First-principles data

AgBSe2, neutral antisite Ag on the Se sublattice (3-fold site) in a sheet, 32-site supercell / DFT (LDA) / net spin moment of the cell: 1 μB / largest spin moment on one atom: 0.266 μB
AlSeI (C2/m), Bi substituting for Se, 1 in 12 / r²SCAN+D4 / net spin moment of the cell: 1 μB / largest spin moment on one atom: 0.291 μB
K2CdSnS4 (C2), I substituting for S (site 2 of 2), 6.25% I / DFT-PBEsol / net spin moment of the cell: 1 μB / largest spin moment on one atom: 0.176 μB
monoclinic Na2Li2RuO4 (C2/m), Pt substituting for Li, sublattice concentration 1/6 / DFT-PBEsol (remark: not the ground state) / net spin moment of the cell: 6.994 μB / largest spin moment on one atom: 1.260 μB
cubic AlSb, Ru substituting for Al, sublattice concentration 1/16 / DFT-PBEsol / net spin moment of the cell: 1 μB / largest spin moment on one atom: 0.452 μB
monoclinic HCrO2 (Cc), neutral O self-interstitial, 32-site supercell / DFT (LDA) / net spin moment of the cell: 0.000 μB / largest spin moment on one atom: 2.698 μB
trigonal Cd6SeTe5 (P3m1), neutral Cd vacancy defect (site 4 of 6), 36-site supercell / DSH (remark: doubtful) / net spin moment of the cell: 0.500 μB / largest spin moment on one atom: 0.128 μB
tetragonal CaMg6ZnO8 (P4/mmm), neutral Mg vacancy defect (site 1 of 3), 32-site supercell / DFT-r2SCAN (remark: doubtful: the moment doesn't fit the electron count, so bands are partly filled on this k-mesh) / net spin moment of the cell: 1.778 μB / largest spin moment on one atom: 0.230 μB
monoclinic NaAlPO4F (C2/c), Si substituting for P, sublattice concentration 1/4 / DFT-PBEsol / net spin moment of the cell: 1 μB / largest spin moment on one atom: 0.208 μB
scheelite-type YVO4 (I41/a), Cd substituting for Y, 1 in 4 / DFT-PBEsol / net spin moment of the cell: 0.998 μB / largest spin moment on one atom: 0.088 μB
cubic Ba2ZrGeO6 (Fm-3m), neutral Ge vacancy defect, 40-site supercell / DFT-PBEsol (remark: doubtful: the moment doesn't fit the electron count, so bands are partly filled on this k-mesh) / net spin moment of the cell: 3.333 μB / largest spin moment on one atom: 0.454 μB
rhombohedral ScInMn2O6 (R3), Ge substituting for In, sublattice concentration 1/4 / WC / net spin moment of the cell: 33 μB / largest spin moment on one atom: 4.281 μB
wurtz-stannite Cu2CdSiS4, Rh substituting for Cd, sublattice concentration 1/4 / PBEsol+SOC / net spin moment of the cell: 1 μB / largest spin moment on one atom: 0.564 μB / largest orbital moment on one atom, in size: 0.135 μB
SnSb2Te4 (R-3m), Ti substituting for Sb, 1 in 8 / DFT (LDA) / net spin moment of the cell: 1 μB / largest spin moment on one atom: 0.906 μB
trigonal TiSn2Pt2Se10 (P3m1), neutral Sn vacancy defect (site 1 of 2), 45-site supercell / rVV10 (remark: doubtful) / net spin moment of the cell: 0.155 μB / largest spin moment on one atom: 0.040 μB
AgFeS2 (I-42d), Pb substituting for Ag, 1 in 16 / vdW-DF-cx (remark: doubtful) / net spin moment of the cell: 0.096 μB / largest spin moment on one atom: 3.165 μB
rhombohedral Hf2ZrCr2N5 (R-3m), neutral antisite Hf on the Zr sublattice, 40-site supercell / DFT-HSE06 / net spin moment of the cell: 22.52 μB / largest spin moment on one atom: 2.678 μB
monoclinic MgGaAlO4 (Cm), Zn substituting for Al (6-fold site), sublattice concentration 1/8 / TASK / net spin moment of the cell: 0.999 μB / largest spin moment on one atom: 0.250 μB
beta-MgMoO4, Mn substituting for Mo (site 2 of 2), sublattice concentration 1/4 / LDA+SOC / net spin moment of the cell: 0.999 μB / largest spin moment on one atom: 0.725 μB / largest orbital moment on one atom, in size: 0.029 μB
trirutile NiTa2O6, Cr substituting for Ni, 12.5% Cr substitution / r²SCAN+rVV10 / net spin moment of the cell: 16 μB / largest spin moment on one atom: 2.559 μB
RhCoNiAl3 (P3m1), In substituting for Al (next to 6 Al, 3 Co, 2 Ni and 3 Rh), 16.7% In / DFT-r2SCAN (remark: doubtful) / net spin moment of the cell: 2.983 μB
triclinic AuAsS4 (P-1), neutral antisite Au on the S sublattice (site 3 of 4), 36-site supercell / r²SCAN+rVV10 / net spin moment of the cell: 1 μB / largest spin moment on one atom: 0.188 μB
rhombohedral Ba2BiTaO6, Pt substituting for Bi, sublattice concentration 1/4 / DFT-r2SCAN / net spin moment of the cell: 1 μB / largest spin moment on one atom: 0.711 μB
monoclinic wolframite ScNbO4, Ba substituting for Nb, sublattice concentration 1/4 / rMS-RPBEl / net spin moment of the cell: 3 μB / largest spin moment on one atom: 0.511 μB
monoclinic MgNiP2O7 (C2), S substituting for O (site 1 of 4), sublattice concentration 1/21 / WC / net spin moment of the cell: 6 μB / largest spin moment on one atom: 1.631 μB
ZrI2, neutral I vacancy (site 2 of 2) in a sheet, 36-atom cell / DFT-PBEsol / net spin moment of the cell: 1 μB / largest spin moment on one atom: 0.136 μB
monoclinic MgMn4O8 (C2), N substituting for O (site 4 of 4), sublattice concentration 1/16 / DFT-r2SCAN / net spin moment of the cell: 1.002 μB / largest spin moment on one atom: 3.579 μB
orthorhombic BaZrO3 (Imma), Sc substituting for Zr, sublattice concentration 1/8 / DFT-PBEsol (remark: doubtful: the moment doesn't fit the electron count, so bands are partly filled on this k-mesh) / net spin moment of the cell: 0.743 μB / largest spin moment on one atom: 0.064 μB
CrNbCN (P4/mmm), neutral O interstitial, 32-atom cell / HSEsol / net spin moment of the cell: 0.005 μB / largest spin moment on one atom: 2.600 μB
M-type LuTaO4 (C2/c), Li substituting for Ta, 1 in 4 / DFT-r2SCAN / net spin moment of the cell: 4 μB / largest spin moment on one atom: 0.773 μB
γ-CuMoO4, Fe substituting for Cu (site 1 of 3), sublattice concentration 1/6 / DFT-r2SCAN (remark: doubtful) / net spin moment of the cell: 9 μB
orthorhombic InS, Re substituting for In, sublattice concentration 1/16 / DFT-HSE06 / net spin moment of the cell: 2 μB / largest spin moment on one atom: 1.247 μB